{"formula": "AlBAs2", "sg": "I-42d, tetragonal", "case": "temperature: 300", "xc": "Boltzmann equation in r²SCAN", "isotropic average of the lattice thermal conductivity at 300 K at the r2SCAN level [W m-1 K-1]": 90.9, "smallest eigenvalue of the κ_L tensor at 300 K (r2SCAN-BTE) [W m-1 K-1]": 81.37, "lattice thermal conductivity anisotropy ratio κ_max/κ_min at 300 K (BTE, r2SCAN)": 1.18, "⟨Γ/ω⟩ (phonon BTE, r2SCAN, 300 K) [%]": 0.23, "proportion of κ_L due to wave-like phonon tunnelling at 300 K (Boltzmann equation, r2SCAN) [%]": 0.24}